Simulation summary

With DFT-PBEsol, we obtain for ScAl3AsS3 in Immm (remark: doubtful: the cell and its end members may not have kept one structure) an energy of mixing ΔE_mix (reference states: Sc4AsS3 and Al4AsS3, both in space group I4/mmm) of 92.58 meV per atom.